Computed values

r2SCAN predicts that the (010) AlPa2TaN6 surface (space group P21/c) has an ionization potential of 5.07 eV.